Simulation summary

crystal & symmetry & method & magnetization M [Bohr magnetons per atom] \\
\hline
La$_{3}$BiO$_{6}$ (lanthanum bismuth oxide) & I2$_{1}$3, no. 199 & r2SCAN meta-GGA & 0.00 \\
MgPdF$_{6}$ (magnesium palladium fluoride) & R$\bar{3}$, no. 148 & r2SCAN meta-GGA & 0.00 \\